DFT results

Task: estimate the DFT-HSE06 result for Ru_Sn in cassiterite (tin dioxide) (charge 0, spin 1, about D2h symmetry, nucleus: Sn with 6 O at 2.06 to 2.07 Å, 3.7 Å from the atom with the most spin, mean of 4 alike) (remark: the isotropic part lacks core polarization).
Answer: isotropic component of the tin-119 hyperfine tensor 14.8 MHz and anisotropic ¹¹⁹Sn hyperfine coupling constant b (A∥ = a + 2b) 0.46 MHz